With HSE06, we obtain for a nanosheet of WMoO6 (in-plane strain: +1.6%, biaxial) a calculated E_gap of 1.09 eV. In the lab, unstrained ZnGeN2 (orthorhombic, Pna21) shows a band gap of 3.3 eV. Calculations on trigonal ZnGeN2 [P3m1, #156] (uniaxial strain ε = +2.4% along [11-20]) with B3LYP (remark: doubtful: the step to a band edge, which was taken from another method's bands, may not hold here) yield a calculated E_gap of 0.54 eV. Calculations on rhombohedral ScGaN2 [R-3m, #166] with GW (G0W0@PBE) yield a calculated E_gap of 2.64 eV. Experiment gives GaN (F-43m) a band gap of 3.23 eV (zincblende, direct, modulated photoreflectance). With HSE06@PBE, we obtain for zinc blende GaN a calculated E_gap of 3.03 eV.